LDA predicts that WN [P6_3/mmc, #194] (+1.5% equibiaxial strain in (0001)) has a density of electronic states g(E) within roughly 0.2 eV on either side of the Fermi level of 0.323 states/eV per atom.
PBEsol predicts that AlGa3N2P2 [P3m1, #156] has a volume of 15 Å^3/atom.